1. initially bare α-Al2O3(1-102), after adsorbing 6.6 HF per nm², 1.22 nm² cell: r2SCAN+rVV10 pre-modification mean Bader charge of surface O that becomes bonded to 1 added H -1.70 e, post-modification mean Bader charge of surface O bound to 1 added H -1.54 e, avg. O-Al back bond length, surface before modification, intact bonds, surface O with 1 added H 1.845 Å, average length of the unbroken O–Al back bonds after surface modification, for surface O atoms with 1 added H attached 1.972 Å
2. initially clean ZrN(100) with 1.2 nm⁻² of N replaced, each by 3 Cl, A = 0.84 nm² per surface cell: r2SCAN+rVV10 pre-modification mean Bader charge of surface Zr that becomes bonded to 1 added Cl 1.99 e, post-modification mean Bader charge of surface Zr bound to 1 added Cl 1.98 e, avg. Zr-N back bond length, surface before modification, intact bonds, surface Zr with 1 added Cl 2.264 Å, average length of the unbroken Zr–N back bonds after surface modification, for surface Zr atoms with 1 added Cl attached 2.268 Å
3. GeO2(110) (rutile, initially clean) + 1.9 HCl(ads) per nm², A = 1.07 nm² per surface cell: r2SCAN+rVV10 (remark: sensitive to the slab's thickness) pre-modification mean Bader charge of surface Ge that becomes bonded to 1 added Cl 2.52 e, post-modification mean Bader charge of surface Ge bound to 1 added Cl 2.47 e, avg. Ge-O back bond length, surface before modification, intact bonds, surface Ge with 1 added Cl 1.852 Å, average length of the unbroken Ge–O back bonds after surface modification, for surface Ge atoms with 1 added Cl attached 1.915 Å
4. (000-1) face of 4H-SiC with one H on each top C atom, after adsorbing 4.1 HCl units per nm², A = 0.98 nm² per surface cell: r2SCAN+rVV10 (remark: a rebuilt layer, which a real surface needn't reach; on the hexagonally stacked one of this polytype's two terraces) pre-modification mean Bader charge of surface Si that becomes bonded to 1 added Cl 2.91 e, post-modification mean Bader charge of surface Si bound to 1 added Cl 2.91 e, avg. Si-C back bond length, surface before modification, intact bonds, surface Si with 1 added Cl 1.873 Å, average length of the unbroken Si–C back bonds after surface modification, for surface Si atoms with 1 added Cl attached 1.876 Å